Computed values

DFT-PBEsol gives the neutral point defect Li(i) in As5In6Sb (P-1, #2) (calculated in a cell of 24 atoms) an electronic density of states near the Fermi level (within about 0.4 eV) of 0.432 states/eV per atom.